Crystal  System  Functional  Remark  Ru 3d5/2 BE (vs. EF, one-point calibration to experiment) [eV]  Binding energy offset of the ruthenium 3d5/2 photoemission peak from the substrate's own peak [eV]
(0001) face of ruthenium with 25% of its hcp hollows filled by oxygen in a 2×2 superstructure  surface Ru atom (bonded to H, O and 9 Ru; 1.1 Å below the adsorbate-free surface's top heavy atom; one of 2 alike) beside reacted H2Se (split into HSe (on Ru) and H (on Ru)), 0.99 nm⁻² coverage  RPBE ΔSCF on r2SCAN+rVV10 geometries  its lab check passed, but had no case like this; other products may be lower  280.05  0.05